YRhAu2 [P4/mmm, tetragonal] was studied in r2SCAN, where its V_zz(Y) equals 1.03 ×10²¹ V/m², its EFG asymmetry (Y) equals 0.00, its V_zz(Rh) equals -6.18 ×10²¹ V/m² and its EFG asymmetry (Rh) equals 0.00.
CaY2Au4Zn [R-3m, rhombohedral] was studied in r2SCAN, where its V_zz(Ca) equals -0.98 ×10²¹ V/m², its EFG asymmetry (Ca) equals 0.00, its magnitude of e²qQ/h at the Ca site equals 0.970 MHz, its Ca NQR frequency ν_NQR (highest line) equals 0.208 MHz, its V_zz(Y) equals 3.81 ×10²¹ V/m² and its EFG asymmetry (Y) equals 0.00.
Within r²SCAN+U, Sr2NiMoO6 [P21/c, monoclinic] is found to have a V_zz(Sr) of -2.63 ×10²¹ V/m², an EFG asymmetry (Sr) of 0.31, a magnitude of e²qQ/h at the Sr site of 19.4 MHz, a Sr NQR frequency ν_NQR (highest line) of 3.21 MHz, a V_zz(Ni) of -0.114 ×10²¹ V/m² and an EFG asymmetry (Ni) of 0.47.
NaAlSi3O8 [Pc] was studied in r2SCAN, where its V_zz(Na) equals 1.90 ×10²¹ V/m², its EFG asymmetry (Na) equals 0.96, its magnitude of e²qQ/h at the Na site equals 4.77 MHz, its Na NQR frequency ν_NQR (highest line) equals 2.73 MHz, its V_zz(Al) equals 0.27 ×10²¹ V/m² and its EFG asymmetry (Al) equals 0.58.
La3RhCu2In3 [P-62m] was studied in r2SCAN, where its V_zz(La) equals 9.49 ×10²¹ V/m², its EFG asymmetry (La) equals 0.19, its magnitude of e²qQ/h at the La site equals 47.3 MHz, its La NQR frequency ν_NQR (highest line) equals 10.1 MHz, its V_zz(Rh) equals -6.13 ×10²¹ V/m² and its EFG asymmetry (Rh) equals 0.00.
Within r2SCAN, GaTaO4 [Cmmm] is found to have a V_zz(Ga) of 5.52 ×10²¹ V/m², an EFG asymmetry (Ga) of 0.71, a magnitude of e²qQ/h at the Ga site of 22.8 MHz, a Ga NQR frequency ν_NQR (highest line) of 12.3 MHz, a V_zz(Ta) of 18.8 ×10²¹ V/m² and an EFG asymmetry (Ta) of 0.82.
Within r2SCAN, SrZnIn [Pnma, orthorhombic] is found to have a V_zz(Sr) of 1.96 ×10²¹ V/m², an EFG asymmetry (Sr) of 0.02, a magnitude of e²qQ/h at the Sr site of 14.4 MHz, a Sr NQR frequency ν_NQR (highest line) of 2.41 MHz, a V_zz(Zn) of 3.16 ×10²¹ V/m² and an EFG asymmetry (Zn) of 0.18.
C11H24BrNO2 [P-1, triclinic] was studied in r²SCAN+rVV10, where its V_zz(N) equals 0.68 ×10²¹ V/m², its EFG asymmetry (N) equals 0.46, its magnitude of e²qQ/h at the N site equals 0.336 MHz, its N NQR frequency ν_NQR (highest line) equals 0.290 MHz, its V_zz(Br) equals 6.40 ×10²¹ V/m² and its EFG asymmetry (Br) equals 0.19.